{"compound": "amorphous In-Ga-Zn oxide (In:Ga:Zn = 3:2:1)", "system": "O atom (bonded to 2 In and 1 Ga; to 2 In, 1 Ga and 1 Zn without the defect; 2.56 Å from the defect) at interstitial H (charge -1; as H on metal; nearest metals Ga at 1.8 Å, In at 2.0 Å, Zn at 2.4 Å, In at 2.5 Å and Ga at 2.8 Å)", "method": "HSE06 on r2SCAN geometries", "remark": "such values missed their lab check; a learned potential made the glass; usually not the lowest form at this charge; includes a lasting rearrangement of the glass", "¹⁷O quadrupole coupling constant (C_Q) [MHz]": 3.46}
{"compound": "the gas-phase ion-pair formation e⁻ + SiOCl2 → SiCl2⁺ + O⁻ + e⁻", "method": "PBE0-D3(BJ)//ωB97X-D3(BJ)", "remark": "not checked against measurements", "0 K thermochemical threshold energy [eV]": 13.42}
{"compound": "aqueous cleavage of the Si-Sb bond of SiH2(OH)-SbH2 (a cluster model of antimony-doped silicon) by OH⁻", "system": "3 further explicit waters, etchant at 1 mol/L, associative path", "method": "DLPNO-CCSD(T)/CBS//B3LYP-D4 plus ωB97M-V/SMD solvation", "remark": "this method missed its lab check; the change with temperature is unreliable", "log10 of the per-bond transition state theory rate in s⁻¹ at 80 °C in 1 M etchant": 3.6}
{"compound": "gas-phase dissociative electron attachment e⁻ + IrMeF2 → IrF2 + CH3⁻", "method": "ωB97M-V//ωB97X-D3(BJ)", "remark": "not checked against measurements", "0 K thermochemical threshold energy [eV]": 2.30}
{"compound": "amorphous In-Ga-O with In:Ga = 1:2", "system": "O vacancy holding one H (charge 0; as H on metal; the missing O was bonded to 2 Ga; nearest metals Ga at 1.6 Å, Ga at 1.9 Å, Ga at 2.6 Å, In at 3.2 Å and Ga at 3.5 Å)", "method": "LAK on r2SCAN geometries", "remark": "not checked against measurements; a learned potential made the glass; it may ionize in a larger cell; this form is never the stable one in HSE06", "In, Ga and H hyperfine-induced ESR width (SD of the full spectrum about its centre) [mT]": 157.7, "second-moment width √M2 of the full In, Ga and H ESR hyperfine envelope omitting the nucleus with the largest share of M2 [mT]": 13.1, "effective fraction of the ~180-atom cell over which the spin is delocalised (participation ratio)": 0.021}
{"compound": "hydrolytic Si–N scission mediated by aqueous HF in a SiF3-NHSiH3 cluster representing silicon nitride", "system": "3 further explicit waters, etchant at 1 mol/L, associative path", "method": "ωB97M-V/C-PCM//B3LYP-D4", "remark": "this method missed its lab check; no saddle was found, so a constrained structure stands in for it", "Gibbs free energy of TS3 (Si-N bond cleavage) relative to the separated reactants at 25 °C [kJ/mol]": 8.4}
{"compound": "polar orthorhombic (Pca21) HfO2 with Al on 6.25% of the cation sites and Nb on 6.25% of the cation sites", "system": "stress-free, one quasi-random Hf28Al2Nb2O64 cell, uniform polarization reversal with the polar and spacer layers swapping roles", "method": "r2SCAN", "remark": "not checked against measurements", "ferroelectric switching barrier [meV per formula unit]": 27.9, "energy difference between the reversed and initial states at fixed dopant positions [meV per formula unit]": 9.3, "Psp (half the switching charge along c) [μC cm⁻²]": 45.9}
{"compound": "gas-phase reaction AlH2F → AlHF + H", "method": "CCSD(T)//PBE0-D3(BJ)", "remark": "not checked against measurements", "bond-breaking enthalpy at 298 K [kJ/mol]": 355.8}
{"compound": "single In interstitial in amorphous sp² BN", "system": "mean over cells' lowest sites", "method": "DD-PBE0 on r2SCAN geometries", "remark": "not checked against measurements; the glass is a bond-switching model; charge or spin leaves the guest in some cells; this method may prefer other sites; an electronic state is unsure; inside a band", "ε(3+/2+) − Ev [eV]": -0.17}
{"compound": "CH2C(O)CC(C)O/Mo(110)", "method": "r2SCAN+rVV10//rev-vdW-DF2", "remark": "the same calculation in rev-vdW-DF2 missed its lab check", "formation energy (gas-phase references: CH4, H2O, H2) [eV]": 4.97}
{"compound": "the second intermediate in the aqueous cleavage of the Sn-O bond of Sn(OH)3-OSn(OH)3 (a cluster model of SnO2) by HF2⁻", "system": "1 further explicit water, etchant at 1 mol/L, a path on which the metal first binds the new group; at this point: with the bond whole and a new group other than water on the metal", "method": "B3LYP-D4/C-PCM", "d(Sn–O) for the bond to the leaving group [Å]": 2.136, "tin–fluorine distance in the new bond [Å]": 2.022, "∠(new bond, bond to LG) [degrees]": 178}
{"compound": "TiAl3", "space_group": "I4/mmm, tetragonal", "system": "B at a vacancy trap on the Al sublattice, the lowest of the inequivalent Al sites, B next to 4 Ti and 8 Al, including the vacancy's formation, B taken from B2H6 with release of H2, removed Al referred to the pure element", "method": "PBEsol on rescaled r2SCAN geometries", "remark": "not checked against measurements", "solution energy E_sol excluding zero-point energy [eV]": 1.71, "impurity solution energy after r2SCAN zero-point correction [eV]": 1.32}
{"compound": "gas-phase dissociative electron attachment e⁻ + Ir(thd)(CO)2 → Ir(CO)2⁻ + thd", "system": "thd: 2,2,6,6-tetramethyl-3,5-heptanedionato", "method": "r2SCAN-D4//ωB97X-D3(BJ)", "remark": "not checked against measurements", "0 K thermochemical threshold energy [eV]": 2.54}
{"compound": "perovskite SrTiO3 with 1 Ba for Sr in 4 formula units", "system": "(111) film at 0% biaxial strain, space group Pm, pseudocubic axes a ≤ b ≤ c", "method": "PBEsol", "remark": "not checked against measurements; for one orientation of the dopants; omits the quantum motion that keeps real SrTiO3 non-polar; includes local shifts around the defects", "mean polar off-centring of titanium along the a axis [Å]": 0.052, "average polar shift of Ti in the b direction [Å]": 0.069, "average Ti polar off-centering along c [Å]": 0.069}
{"compound": "amorphous InGaZnO4 (cooled at 3 K/ps)", "system": "Zn atom (bonded to 4 O at 1.90 to 2.27 Å), defect-free, quenched sample 7", "method": "HSE06 on r2SCAN geometries", "remark": "such values missed their lab check; a learned potential made the glass", "⁶⁷Zn quadrupolar coupling constant C_Q [MHz]": 42.8}
{"compound": "cubic AlAs", "system": "Bi on Al's site", "method": "r2SCAN with HSE06 band edges", "remark": "such peaks were too low in GaN", "PL peak position for radiative hole capture by the 0 charge state [eV]": 0.88}
{"compound": "(2×1)-reconstructed Si(100) surface with each dimer atom capped by one Cl", "system": "surface Si atom (bonded to 4 Si, and to Ru of the adsorbate; 4.2 Å below the adsorbate-free surface's top heavy atom) beside reacted RuO4 (split into Ru (on Si) and 4 × O (on Si)), coverage 0.85 per nm²", "method": "PBEsol ΔSCF on r2SCAN+rVV10 geometries", "remark": "its lab check passed, but had no case like this; other products may be lower", "BE(Si 2p3/2) relative to E_vac of the surface prior to adsorption (single-line experimental calibration) [eV]": 104.94, "Si 2p3/2 core-level shift with respect to the substrate line [eV]": -0.06}
{"compound": "hydrogenated amorphous silicon carbonitride (SiCN:H) with 39% H (modelled as Si36N22C28H54)", "system": "reaction Si-H + HCl → Si-Cl + H2 of one molecule with one Si-H bond, at one 1.5 Å bond picked for a low product, with the attacked Si bonded to 1 H, 1 N and 2 C, and the leaving H to 1 Si, at the transition state", "method": "r2SCAN+rVV10", "remark": "the glass is a bond-switching model", "imaginary frequency (rest of the glass fixed) [cm⁻¹]": 525, "d(Si–H) between the attacked and leaving atoms [Å]": 1.84, "Si–Cl distance (attacked atom to the molecule's Cl) [Å]": 3.06, "Cl–H distance (Cl from the molecule, H the transferred atom) [Å]": 1.86, "r(H···H) between the transferring and leaving atoms [Å]": 0.83}
{"compound": "CH3CHCH2(ads) → CH3CHCH(ads) + H(ads) on HfN(100) with mixed Hf/N termination", "method": "rev-vdW-DF2", "remark": "this method missed its lab check; the program warned about an electronic state", "activation barrier relative to the adsorbed reactant [eV]": 0.94, "transition-state energy relative to the gas-phase reactant [eV]": 0.01}
{"compound": "In_Co defect 2.1 Å beneath the Al/Co-terminated (110) surface of CoAl", "method": "BEEF-vdW on rescaled rev-vdW-DF2 geometries", "remark": "the same calculation in rev-vdW-DF2 missed its lab check on pure metals; metastable, as a structure with a displaced host atom lies over 1 eV lower", "E_f(In_Co) vs. InH3(g) − 3/2 H2(g) and FM solid Co [eV]": 0.67, "E_seg (vs. equivalent site 4.1 Å deep, negative when this site is preferred) [eV]": -1.02}
{"compound": "In-Ga-Zn oxide (amorphous, 4:1:1 metal atomic ratio)", "system": "O atom (neighbours Ga at 1.93 Å (which has 5 O), In at 2.12 Å (6 O), In at 2.27 Å (6 O), In at 2.58 Å (6 O); 2.44 Å from the defect) at interstitial H (charge -1; as H on metal; nearest metals In at 1.9 Å, In at 2.2 Å, In at 2.5 Å, In at 2.6 Å and Zn at 3.2 Å)", "method": "LAK ΔSCF on r2SCAN geometries", "remark": "not checked against measurements; a learned potential made the glass; usually not the lowest form at this charge; includes a lasting rearrangement of the glass; without the cell's charged background, about 0.2 eV higher per unit of positive charge", "O 1s chemical shift in binding energy, referenced to the average of all O sites in the defect-free film [eV]": -0.53}
{"compound": "α-quartz SiO2", "space_group": "P3221, trigonal", "system": "interstitial N atom (N_i), charge 0, spin 1/2, about C1 symmetry, nucleus: Si with 4 O at 1.61 Å, 3.73 Å from the atom with the most spin", "method": "DD-PBE0 on HSE06 geometries", "remark": "the isotropic part lacks core polarization", "isotropic part of the ²⁹Si hyperfine tensor [MHz]": -0.85, "anisotropic HF interaction constant b for ²⁹Si (defined by A∥ = a + 2b) [MHz]": -0.27}
{"compound": "beta-Si3N4", "system": "Nb substitutional on Si (Nb_Si), in its lowest form at each charge", "method": "DD-r2SCAN", "remark": "the supercell may bias an open shell's anisotropy; not checked against measurements", "lowest principal value of the force dipole tensor at defect charge q = -1, Fermi level at the top of the valence band (positive when it dilates the crystal) [eV]": 10.7, "intermediate principal component of the defect elastic dipole in charge state -1, Fermi energy at the valence-band maximum, positive for a defect that expands the host [eV]": 24.7, "P_max(q = -1, EF = E_VBM), largest eigenvalue of the elastic dipole tensor (positive = expansion) [eV]": 25.9}
{"compound": "GaN", "system": "Pt substitutional on Ga (Pt_Ga), charge 0, spin 3/2, about C3v symmetry, nucleus: Pt with 4 N at 2.09 to 2.10 Å, part of the defect and with the most spin", "method": "HSE06", "remark": "transition-metal guests' couplings missed their lab check; the orbital term is left out, and may be large", "axial hyperfine parameter b for platinum-195 (defined by A∥ = a + 2b) [MHz]": 2.07}
{"compound": "TaN/W(110) interface with a thin melt-quenched TaN layer on bcc W", "system": "layer of 44 atoms per nm², mean of 2 samples, 114 Å² surface cell", "method": "r2SCAN + Boltzmann transport", "remark": "this method missed its lab check; a learned potential made the layer", "1 - p (0 for a specular surface)": 0.654, "Δρ·d per surface, thick-film limit, averaged over current directions [μΩ cm nm]": 9.51, "resistivity increase due to surface scattering times film thickness, per surface, for thick films carrying current along [001] [μΩ cm nm]": 12.12, "resistivity increase due to surface scattering times film thickness, per surface, for thick films carrying current along [1-10] [μΩ cm nm]": 6.90}
{"compound": "gas-phase reaction Ga(NMe2)(OiPr)2 → Ga(NMe2)(OiPr) + OiPr", "method": "a collision-limit estimate on ωB97M-V//PBE0-D3(BJ)", "remark": "not checked against measurements", "log10 of the upper limit to the high-pressure-limit rate constant (s⁻¹) at 200 °C": -21.3, "log10 of the upper limit to the high-pressure-limit rate constant (s⁻¹) at 300 °C": -14.1, "log10 of the upper limit to the high-pressure-limit rate constant (s⁻¹) at 400 °C": -9.0}
{"compound": "perovskite SrTiO3 with 3 Ba for Sr in 8 formula units", "system": "one quasi-random cell, stress-free, space group Cm, pseudocubic axes a ≤ b ≤ c", "method": "r2SCAN+rVV10", "remark": "not checked against measurements; omits the quantum motion that keeps real SrTiO3 non-polar; includes local shifts around the defects", "mean polar off-centring of titanium along the a axis [Å]": 0.066, "average polar shift of Ti in the b direction [Å]": 0.067, "average Ti polar off-centering along c [Å]": 0.067}
{"compound": "reaction of water with Ge(GeH3)2F-H (a cluster model for germanium) that breaks the Ge-H bond in aqueous solution", "system": "3 further explicit waters, in pure water, associative path", "method": "ωB97M-V/C-PCM//B3LYP-D4", "remark": "this method missed its lab check; the change with temperature is unreliable; ωB97M-V's barriers for Ge and SiGe are far above those from measured etch rates", "log10(k_Eyring/s⁻¹) per bond at 80 °C in pure water": -10.5, "log10(k_Eyring/s⁻¹) per bond at 160 °C in pure water": -7.8}
{"compound": "4H-SiC (11-20) surface with the remaining sites H-covered", "system": "reaction Al(CH3)3(g) → Al(CH3)2* + CH3* (dissociative adsorption; Al(CH3)2 goes to the C atom and CH3 to the Si atom) at two bonded surface atoms (bare Si and bare C), 1.07 nm² cell", "method": "HSE06-D3(BJ)//r2SCAN+rVV10", "remark": "not checked against measurements", "precursor-state adsorption energy before reaction (negative = bound) [eV]": -1.08, "reaction energy relative to the separated reactants [eV]": -3.57}
{"compound": "Ce-doped polar orthorhombic Hf0.5Zr0.5O2 (Pca2₁) with Ce on 6.25% of cation sites", "system": "(111) film at -3% biaxial strain, one quasi-random Hf15Zr15Ce2O64 cell, uniform polarization reversal with the polar and spacer layers swapping roles", "method": "r2SCAN+rVV10", "V‡ per cation site [Å³]": 33.54, "theoretical energy band gap (at the transition state) [eV]": 2.57}
{"compound": "dissociation of FeO(OH)2 into Fe(OH)2 and O in the gas phase", "method": "CCSD(T)//ωB97X-D3(BJ)", "remark": "not checked against measurements; some of this molecule's thresholds have a large triples correction", "bond dissociation energy (BDE) at 0 K [eV]": 3.02}
{"compound": "a-In2O3", "system": "defect-free, quenched sample 3", "method": "r2SCAN ΔSCF", "remark": "such values missed their lab check; a learned potential made the glass", "shift of the mean ΔBE (O 1s − In 3d) from its value in crystalline In2O3 [eV]": -0.07}